Calculated properties

Compound  Symmetry  Case  Theory  Remark  Result
RuPt3  Pmmm, #47  with the lattice vectors of RuIr3  LDA  -  electronic density of states near the Fermi level (within about 0.2 eV) 1.159 states/eV per atom
Pt6SiGe3  C2/m  +1.6% uniaxial strain along [100], other dimensions held  HSE06  -  electronic density of states near the Fermi level (within about 0.2 eV) 0.301 states/eV per atom; strain-induced change in total energy 3.308 meV/atom; σ_uniaxial (tensile > 0) 4.188 GPa
V2Ir3Al  P4/mmm, #123  -  LDA  -  electronic density of states near the Fermi level (within about 0.2 eV) 0.790 states/eV per atom
AgScZr2  Pmm2  -  r2SCAN  -  electronic density of states near the Fermi level (within about 0.2 eV) 1.197 states/eV per atom; Fermi velocity averaged over the Fermi surface 2.276 10⁵ m/s; directionally averaged bare plasma frequency 3.530 eV; (ρλ)_avg over directions 12.49 10⁻¹⁶ Ω m²
CoTe5  P2/m, #10  pressurized to 2 GPa  r2SCAN  -  electronic density of states near the Fermi level (within about 0.2 eV) 0.541 states/eV per atom
TaMo2Si6  C222, #21  -  PBEsol  -  electronic density of states near the Fermi level (within about 0.2 eV) 0.283 states/eV per atom; shear modulus (VRH average) 160.4 GPa; Young's modulus E in the Hill approximation 384.2 GPa; Poisson's ratio from the Hill-averaged bulk and shear moduli 0.198; speed of sound (longitudinal, polycrystalline) 7.607 km/s; polycrystalline shear wave velocity 4.669 km/s
La2InGa3Al4  Amm2, #38  +1.6% [001] uniaxial strain, lateral dimensions fixed  r2SCAN  -  electronic density of states near the Fermi level (within about 0.2 eV) 0.489 states/eV per atom; strain-induced change in total energy 1.795 meV/atom; σ_uniaxial (tensile > 0) 1.581 GPa
GaSH  P-6m2, #187  -  LDA  -  electronic density of states near the Fermi level (within about 0.2 eV) 0.323 states/eV per atom; Fermi velocity averaged over the Fermi surface 6.908 10⁵ m/s
WNb2C3  Amm2  on the lattice of WMo2C3  LDA  -  electronic density of states near the Fermi level (within about 0.2 eV) 0.581 states/eV per atom
Hf3CO2  Immm  -  mBEEF  -  electronic density of states near the Fermi level (within about 0.2 eV) 0.285 states/eV per atom
TiPtAuZn  I-4m2, #119  -  vdW-DF  -  electronic density of states near the Fermi level (within about 0.2 eV) 0.787 states/eV per atom; Fermi velocity averaged over the Fermi surface 3.917 10⁵ m/s
TaRuCo  P63/mmc  -  LDA  -  electronic density of states near the Fermi level (within about 0.2 eV) 0.658 states/eV per atom
YCo2Si2  I4/mmm, #139  with the lattice vectors of YAu2Si2  HSE06  -  electronic density of states near the Fermi level (within about 0.2 eV) 0.231 states/eV per atom; degree of spin polarisation around EF 34.98 %; maximum local spin moment 1.709 μB
TaWN2  Cmc21  -  r2SCAN  -  electronic density of states near the Fermi level (within about 0.2 eV) 0.424 states/eV per atom
ZnAg  R-3m, #166  with the lattice vectors of AuAg  PBEsol  -  electronic density of states near the Fermi level (within about 0.2 eV) 0.289 states/eV per atom; Fermi velocity averaged over the Fermi surface 11.98 10⁵ m/s; directionally averaged bare plasma frequency 8.669 eV; intraband plasma energy for polarisation parallel to the basal plane 8.470 eV; c-axis Drude plasma frequency 9.056 eV; (ρλ)_avg over directions 8.780 10⁻¹⁶ Ω m²
LaRuNi  Imma  -  PBEsol  -  electronic density of states near the Fermi level (within about 0.2 eV) 0.768 states/eV per atom; shear modulus (VRH average) 35.51 GPa; Young's modulus E in the Hill approximation 98.13 GPa; directionally averaged bare plasma frequency 3.683 eV; (ρλ)_avg over directions 12.71 10⁻¹⁶ Ω m²; Poisson's ratio from the Hill-averaged bulk and shear moduli 0.382
Y2LiSb4  P-4m2  on the lattice of Y2ZnSb4  r2SCAN  -  electronic density of states near the Fermi level (within about 0.2 eV) 0.355 states/eV per atom
Mg2Pd3Zn  P4/mmm  -  HSE12  -  electronic density of states near the Fermi level (within about 0.2 eV) 0.225 states/eV per atom
Nb3Ni  Pm-3n, #223  -  PBEsol  -  electronic density of states near the Fermi level (within about 0.2 eV) 1.139 states/eV per atom; shear modulus (VRH average) 85.06 GPa; Young's modulus E in the Hill approximation 223.3 GPa; elastic stiffness constant C11 375.2 GPa; elastic stiffness constant C12 110.1 GPa; elastic stiffness constant C44 62.72 GPa
Gd2MnCo2  Immm, #71  -  r2SCAN  not the ground state  electronic density of states near the Fermi level (within about 0.2 eV) 0.849 states/eV per atom; degree of spin polarisation around EF -26.02 %; shear modulus (VRH average) 17.97 GPa; Young's modulus E in the Hill approximation 49.82 GPa; maximum local spin moment 6.997 μB; Poisson's ratio from the Hill-averaged bulk and shear moduli 0.386
Zr4GaSiC2  P-6m2, #187  -  HSE03  -  electronic density of states near the Fermi level (within about 0.2 eV) 0.305 states/eV per atom
YRhInGa4  P4/mmm, #123  -  MS2  -  electronic density of states near the Fermi level (within about 0.2 eV) 0.274 states/eV per atom
TaSnSe2  P-6m2, #187  -0.75% strain applied along the [1-100] axis  r2SCAN  -  electronic density of states near the Fermi level (within about 0.2 eV) 0.392 states/eV per atom; Fermi velocity averaged over the Fermi surface 5.474 10⁵ m/s; strain-induced change in total energy 0.448 meV/atom; σ_uniaxial (tensile > 0) -0.892 GPa
B2 NiMn  Pm-3m  +1.6% uniaxial strain along [110], other dimensions held  HSE06  -  electronic density of states near the Fermi level (within about 0.2 eV) 0.135 states/eV per atom; degree of spin polarisation around EF 100 %; maximum local spin moment 4.084 μB; strain-induced change in total energy 2.296 meV/atom; σ_uniaxial (tensile > 0) 3.822 GPa
CaCuSn  P4/nmm  -  PBEsol  -  electronic density of states near the Fermi level (within about 0.2 eV) 0.515 states/eV per atom; directionally averaged bare plasma frequency 4.329 eV; intraband plasma energy for polarisation parallel to the basal plane 5.042 eV; c-axis Drude plasma frequency 2.321 eV; (ρλ)_avg over directions 15.81 10⁻¹⁶ Ω m²; in-plane ρλ product 11.73 10⁻¹⁶ Ω m²
La3Au  P4/mmm  -  r2SCAN  -  electronic density of states near the Fermi level (within about 0.2 eV) 1.444 states/eV per atom; Fermi velocity averaged over the Fermi surface 2.983 10⁵ m/s; directionally averaged bare plasma frequency 4.248 eV; intraband plasma energy for polarisation parallel to the basal plane 4.435 eV; c-axis Drude plasma frequency 3.845 eV; (ρλ)_avg over directions 10.93 10⁻¹⁶ Ω m²
Ru6AlSi  P4/mmm, #123  -  r2SCAN  -  electronic density of states near the Fermi level (within about 0.2 eV) 1.557 states/eV per atom
Sc2SiSe  R-3m, #166  -  r2SCAN  -  electronic density of states near the Fermi level (within about 0.2 eV) 0.182 states/eV per atom; Fermi velocity averaged over the Fermi surface 5.540 10⁵ m/s
BaPt3Ga2  P6/mmm, #191  -  LDA  doubtful  electronic density of states near the Fermi level (within about 0.2 eV) 0.289 states/eV per atom
Mo2O3  R-3c, #167  -  optB86b-vdW  -  electronic density of states near the Fermi level (within about 0.2 eV) 0.154 states/eV per atom
LaNiCuGa  R3m, #160  +1.5% strain applied along the [1-100] axis  PBEsol  -  electronic density of states near the Fermi level (within about 0.2 eV) 0.698 states/eV per atom; Fermi velocity averaged over the Fermi surface 3.972 10⁵ m/s; strain-induced change in total energy 1.439 meV/atom; σ_uniaxial (tensile > 0) 1.693 GPa
Ta2Si  I4/mcm, #140  +2.4% isotropic strain within the (110) plane  optB88-vdW  -  electronic density of states near the Fermi level (within about 0.2 eV) 0.599 states/eV per atom; strain-induced change in total energy 20.94 meV/atom; ⟨σ∥⟩ (tension positive) 8.310 GPa